* Ga2BN2P in #44, (1 0 0) surface, film 4.8 angstroms in thickness: r2SCAN+rVV10 specific surface energy 1.57 J/m^2